DFT results

[LDA] Sc4ZrO (P-1), neutral interstitial Zr (Zr_{i}), 36-atom simulation cell: DOS within ~0.4 eV of EF = 1.119 states/eV per atom
[optB86b-vdW] V3WAl2C2 (P3m1): DOS within ~0.4 eV of EF = 0.578 states/eV per atom
[LDA] Mo3VS5Se3 (Pm), neutral Se-site vacancy (v_{Se}) (site 1 of 3), 24-atom simulation cell: DOS within ~0.4 eV of EF = 0.388 states/eV per atom
[PBEsol] Mg3Pd (P63cm), neutral Pd vacancy, 24-atom cell: DOS within ~0.4 eV of EF = 0.425 states/eV per atom
[HSE06] YScAgCu (P4mm): DOS within ~0.4 eV of EF = 0.572 states/eV per atom
[PBEsol] TiRhAs (P31m): DOS within ~0.4 eV of EF = 0.726 states/eV per atom
[rVV10] In2Sb2Se3Te3 (P1), S dopant on a Te site (STe) (site 3 of 3), 1 of 9 replaced: DOS within ~0.4 eV of EF = 0.324 states/eV per atom
[r2SCAN] CoIn5 (I4/mcm): DOS within ~0.4 eV of EF = 0.456 states/eV per atom
[LDA] SrAg8Ga4 (P-1), Li dopant on an Ag site (LiAg) (10-fold site), 1 of 16 replaced: DOS within ~0.4 eV of EF = 0.307 states/eV per atom
[HSEsol] Ta3MoGa2C2 (P3m1), Li substituting for Ga (next to 6 Ga and 6 Ta), 1 in 8: DOS within ~0.4 eV of EF = 0.307 states/eV per atom
[rev-vdW-DF2] InBP2 (R3m): DOS within ~0.4 eV of EF = 0.093 states/eV per atom
[r2SCAN] Ba2CaReO6 (Fm-3m), Rb substituting for Ba, 1 in 8: DOS within ~0.4 eV of EF = 0.423 states/eV per atom